Q: What does r²SCAN with semicore states give for an O atom (bonded to 1 Ga and 2 Zn at 1.78 to 2.01 Å) in amorphous InGaZnO4 of low density (4.75 g/cm³) (defect-free, quenched sample 6) (remark: such values missed their lab check; a learned potential made the glass)?
A: The ¹⁷O quadrupole coupling C_Q (eQV_zz/h) is 4.89 MHz.